Simulation summary

MgBiVO$_{5}$ in P2$_{1}$/c, (001) in-plane biaxial strain of +0.8% by DFT (PBEsol) -> strain energy per atom 0.605 meV atom⁻¹, ⟨σ$_{∥}$⟩ (tension positive) 1.040 GPa